1. CuGeSiP3 in Cm: PBEsol G 54 GPa, Young's modulus of elasticity 136 GPa